Computed values

diamond cubic silicon (#227), O at an interstitial site neighboring a substitutional Zn impurity (O_i–Zn_Si), spin-polarized, total moment 1 μB at charge state -1 and 0 μB at charge state -2 by HISS + one-dimensional multiphonon theory with HSE06 coupling (remark: the pair isn't bound at some charges; one vibration describes it poorly; such values missed their lab check badly, and real capture can be far faster) -> electron-capture cross section of the -1 charge state at room temperature, direct multiphonon process 3.4e-16 cm²
RuCl4 adsorbed on Ru(0001) precovered with 7.9 CO per nm², 1.02 nm² cell by rev-vdW-DF2 (remark: this method missed its lab check on clean surfaces; it may split as it lands) -> adsorption energy difference from the bare surface (positive if weaker) 1.92 eV
insertion Sn(CH3)4(g) + GeH2(g) → Sn(GeH2CH3)(CH3)3(g) by transition-state theory with Eckart tunneling on PW6B95-D3(BJ)//ωB97X-D3(BJ) (remark: the same calculation in ωB97M-V missed its lab check on rates; may be far slower at low pressure) -> log₁₀[k∞(100 °C)/(cm³ molec⁻¹ s⁻¹)] -14.5, log₁₀[k∞(200 °C)/(cm³ molec⁻¹ s⁻¹)] -14.3, log₁₀[k∞(300 °C)/(cm³ molec⁻¹ s⁻¹)] -14.2, log₁₀[k∞(400 °C)/(cm³ molec⁻¹ s⁻¹)] -14.0
otherwise H-passivated Ge(110) surface, reaction Si2H5* + H* → SiH2* + SiH4(g) (elimination from an adsorbed fragment; the group's SiH3 leaves with the other site's H) at two bonded surface atoms (Ge-Si2H5 and Ge-H), 1.36 nm² supercell by r²SCAN+rVV10 (remark: not checked against measurements) -> activation energy 2.19 eV
4H-silicon carbide, H at an interstitial site neighboring O replacing C (H_i–O_C), cubic-like C lattice site (k), N↑ − N↓ = 0 at charge +1 and 1 at charge 0 (moments in μB), local-minimum but not lowest-energy structure at charge +1 by HSE06 hybrid DFT (remark: the carrier changes its orbital on the way; from an extrapolated curve; such barriers missed their lab check, and real ones can be far lower) -> classical electron capture barrier at charge +1 from the configuration coordinate diagram 0.03 eV, electron capture barrier from Marcus theory (initial charge state +1) 0.02 eV
amorphous In-Ga-Zn oxide (In:Ga:Zn = 3:1:1), In atom (bonded to 6 O; 3.45 Å from the defect) at interstitial H (charge -1; as a hydroxyl; nearest metals Ga at 2.5 Å, In at 2.7 Å, Ga at 2.7 Å, In at 2.9 Å and Ga at 3.1 Å) by LAK on r²SCAN geometries (remark: such values missed their lab check, which had only other elements; a learned potential made the glass; it may ionize in a larger cell; metals trap two of the electrons, and in HSE06 such forms are almost never as stable as charge +1; includes a lasting rearrangement of the glass; the sign means little, as η is near 1) -> indium-115 quadrupolar coupling C_Q 225 MHz
polar Pca2₁ phase of ZrO2 with 3.12 cat.% Sr and 6.25 cat.% Nb, unstressed, disorder represented by a single Zr29Nb2SrO64 quasirandom cell by DFT-LDA -> mean static k value at fixed strain 25.6, clamped static relative permittivity along a (long axis) 22.3, static dielectric constant along b at fixed strain 28.3, εc at fixed strain (static, polar axis) 26.2
reactant complex of the gas-phase protolysis MoH2(EtCp)2 + CH3OH → MoH2(CH3O)(EtCp) + EtCpH, singlet; EtCpH: 1-ethylcyclopentadiene by ωB97X-D3(BJ) -> interatomic distance R(Mo-C) for the bond cleaved during the reaction 2.23 angstrom, MBO of the Mo–C bond that breaks in the reaction 2.41, interatomic distance R(H-O) for the bond cleaved during the reaction 0.98 angstrom, MBO of the H–O bond that breaks in the reaction 0.93, Mo-O internuclear distance for the bond formed in going from reactants to products 3.66 angstrom, Mayer bond order (MBO) of the Mo–O bond created during the reaction 0.00
bare GaP(110), etch step *GaCl + Cl2(g) → *GaCl-Cl + Cl (on 1 P), where Cl is shared with Ga (Cl2 splitting its Cl-Cl bond; once the site has reacted with 1 Cl2), 1.25 nm² cell by r²SCAN+rVV10 (remark: the molecule first splits at other atoms; the saddle covers only a later part of the step) -> zero-point correction to the activation barrier (from the start of the path) -0.02 eV, zero-point energy correction to the TS energy with respect to the isolated reactants 0.02 eV
single interstitial Mg atom in a-SnO2, q = +2, midgap Fermi level, mean over the most stable site in each supercell by r²SCAN+rVV10 on r²SCAN geometries (remark: not checked against measurements; a learned potential made the glass) -> E_sol (ref. bulk Mg) -6.59 eV, solution energy (atomic Mg reference) -8.40 eV
single layer Sn2SeTe of SnS type (upper: Sn and Se, lower: Sn and Te), homogeneous polarization reversal with the lattice held fixed by HSE06 on r²SCAN+rVV10 geometries (remark: not checked against measurements; not at this method's own saddle) -> barrier to polarisation reversal 70.32 meV per 4-atom cell
wurtzite GaN (P63mc), P on N's site next to interstitial F, charge -1, Cs symmetry, local vibrational mode: the 4th highest of 9, mostly of atoms other than the defect's F, in a phonon gap by r2SCAN meta-GGA (remark: its lab check passed, but had no case like this; the structure may be metastable in r2SCAN) -> vibrational frequency in the harmonic approximation 511 cm^-1, harmonic LVM frequency for ¹⁵N instead of ¹⁴N at one nitrogen located 2.40 Å from the defect fluorine 499 cm^-1
gaseous SiCl3(dmae), name: trichloro(2-dimethylaminoethoxy)silane by binary-encounter-Bethe (BEB) theory on Hartree-Fock orbitals with an ωB97M-V threshold (remark: this method missed its lab check) -> σ_max (total electron-impact ionization) 24.8 Å²
monoclinic hafnium oxide, Lu replacing Hf neighboring In replacing Hf (LuHf–InHf), spin-polarized, total moment 0 μB at charge state 0 and 1 μB at charge state -1 by DD-r²SCAN (remark: one charge is never the lowest (negative U)) -> configuration-coordinate difference ΔQ between the q = 0 and q = -1 equilibrium geometries 6.36 amu^½ Å, maximum atomic displacement between charge states 0 and -1 1.00 angstrom
a-SiO2 (4.1 OH/nm²), band of the antisymmetric C-H stretch of CH2 bonded to two C (2 modes per cell) at the reacting site after the step O-H* + SiMe3(NC4H8) → O-SiMe2(NC4H8)* + CH4, 1.5 nm² surface cell by r²SCAN+rVV10 (remark: such values missed their lab check in r2SCAN+rVV10; one small patch, and a learned potential made the glass; the product may have lower forms) -> minimum harmonic wavenumber among the band's modes 3097 cm^-1, harmonic wave number of the uppermost mode in the band 3103 cm^-1
a-InGaZnO (In:Ga:Zn = 1:4:1), O atom (bonded to 3 Ga; 3.98 Å from the defect) at an O vacancy (charge +2; the missing O was bonded to 1 In and 2 Ga; nearest metals In at 1.8 Å, Ga at 2.2 Å, Ga at 2.5 Å, In at 3.2 Å and Ga at 3.5 Å) by HSE06 on r²SCAN geometries (remark: such values missed their lab check; a learned potential made the glass; includes a lasting rearrangement of the glass) -> ¹⁷O quadrupole coupling constant (C_Q) 5.69 MHz
cubic diamond (carbon), substitutional vanadium impurity, charge -1, spin 1, about Td symmetry, nucleus: C with 4 C at 1.53 to 1.55 Å, 4.38 Å from the atom with the most spin, mean of 12 alike by DD-PBE0 on HSE06 geometries -> A_iso(¹³C) 0.80 MHz, anisotropic ¹³C HFC A_aniso (A∥ = A_iso + 2A_aniso) 0.22 MHz, site spin magnetisation (Voronoi-cell integration) 0.000 electrons
a-InGaZnO (In:Ga:Zn = 1:2:1), H atom (of a hydroxyl; nearest O at 1.003 and 1.59 Å; its O has Ga at 1.99 Å (which has 5 O), Zn at 2.25 Å (4 O), In at 2.28 Å (6 O)) at interstitial H (charge +1; as a hydroxyl; nearest metals Zn at 2.3 Å, In at 2.4 Å, Ga at 2.6 Å, In at 2.6 Å and Ga at 2.8 Å) by r2SCAN meta-GGA (remark: such values missed their lab check, which had only other elements; a learned potential made the glass) -> ²H quadrupolar coupling constant (C_Q) 0.180 MHz, asymmetry parameter of the nuclear quadrupole interaction 0.04
V_O close to the interface of SiO2 with unstrained Si0.25Ge0.75(001), 4.4 Å from interface 2 in a-SiO2, coordinated by 2 Si by HISS (remark: one site in one model; shallow levels aren't counted) -> q (E_VBM ≤ EF ≤ E_CBM, Si0.25Ge0.75) 0.00 e
water attack facilitated by H3PO4(aq) on the SiN_x model cluster Si(NH2)3-N(SiH3)2 with rupture of the Si–N bond, 3 additional explicit water molecules, 1 M etchant, associative pathway, not the lowest path found by ωB97M-V/SMD//B3LYP-D4 (remark: this method missed its lab check; ωB97M-V's Si-N barriers are far below those from measured etch rates) -> effective activation Gibbs energy at 25 °C (maximum rise above the lowest preceding minimum, reactants included) 62.4 kJ/mol
thermal ALD of NiAl on Al-terminated NiAl(100) from Ni(iPr-dad)2, then AlH3(N(CH3)3), doses: 10 Pa for 2 s then 100 Pa for 10 s, with 5 s purges, iPr-dad: 1,4-diisopropyl-1,4-diazabutadiene by a mean-field microkinetic model on RPBE//rev-vdW-DF2 (worse than guessing on published processes) (remark: this model missed its lab check; the model has no sink for the precursor's carbon, so any that stays limits growth; the cycles deposit an excess of the co-reactant's metal; the co-reactant alone keeps depositing its own metal) -> net Al growth per cycle at 400 °C 3.7e+06 atoms/nm², net Ni growth per cycle at 400 °C 0.00 atoms/nm²
monoclinic ZrO2 (P21/c), C on O's site next to Si on Zr's site, charge +1, spin 1/2, on the O site with 4 Zr at a mean 2.21 Å, about C1 symmetry, nucleus: Zr with 7 O at 2.02 to 2.31 Å, 3.21 Å from the atom with the most spin by DD-PBE0 on HSE06 geometries (remark: this charge is never the stable one; the isotropic part is numerically unsure by about 3 MHz; the isotropic part lacks core polarization) -> a_iso(⁹¹Zr) -9.22 MHz
Si0.5Ge0.5(100) surface with OH on the Si atom and H on the Ge atom of every dimer, on alternating sides of the dimer row, etch step (*Ge)2(*GeH)Si(OH) + H2O(g) + H2O(g) → (*Ge)(*GeH)Si(OH)2 + *GeH + H2O(g) (H2O breaking the Si-Ge back bond, with a second H2O as the proton's relay), attack on the 2.39 Å bond of the Si with pre-reaction bonds to O (1.66 Å) and Ge (2.39, 2.39, 2.46 Å), in a cell of 1.22 nm² by r²SCAN+rVV10 (remark: not checked against measurements; one random arrangement of the alloy) -> E_coads (both molecules before reaction, negative when bound) -1.35 eV, E_rxn (non-interacting products minus non-interacting reactants) -0.44 eV, energy of the separated products relative to the separated reactants for the best site found -0.55 eV, adsorbed product complex energy with respect to the isolated reactants -0.97 eV, E_des of the gaseous product 0.53 eV
Ga2O3 in the amorphous state, O atom (bonded to 3 Ga at 1.85 to 1.91 Å), non-defective cell, melt-quench realization 5 by r²SCAN with semicore states (remark: such values missed their lab check; a learned potential made the glass) -> ¹⁷O quadrupole coupling constant (C_Q) 5.16 MHz